[PBEsol on r²SCAN geometries] BN (boron nitride) (space group F-43m, No. 216), substitutional As solute on the B site at a coherent (111) twin boundary, rotation-type twin, total supercell charge 0 (remark: not checked against measurements): segregation energy at the site closest to the fault plane (negative = bound) = 0.020 eV, ΔE_seg (most favorable site near the fault, negative = segregation favored) = -0.101 eV
[ωB97M-V//ωB97X-D3(BJ)] the gas-phase dissociation InMe2(NHtBu)⁺ → InMe2⁺ + NHtBu (remark: not checked against measurements): dissociation energy (T = 0 K) = 1.61 eV
[hybrid DFT (HSE06)] O vacancy in a stack of monoclinic HfO2(010) sandwiched between W(110) electrodes, 8.8 angstrom from the electrode's outer atomic plane at interface no. 2, inside monoclinic HfO2, bonding partners 3 Hf, 9.4×10¹³ per square centimetre (remark: one site in one model; another charge is nearly as low): charge state adopted at the electrode's Fermi energy = 1 e, defect-induced gain in Bader electrons of the electrode = 0.27, smallest Hf-Hf separation across the vacancy = 3.42 angstrom
[PBEsol on r²SCAN+rVV10 geometries] Ca dopant on the Hf site at the 180° (010) domain wall in orthorhombic Pca2_1 Hf0.5Zr0.5O2, sign change of the tetragonal order parameter at a locally Pbca wall, polar sheets in register, layer-by-layer cation order along c, charge -2 defect at (x, y, z) = (0, 0, 0) of the nonpolar parent cell, one every 53 Å² of wall (remark: not checked against measurements; uncorrected for its images' field, which can attract the wall): Eb to the domain wall (positive if attractive) = 0.066 eV, abs(ΔE) between the two domains = 0.001 eV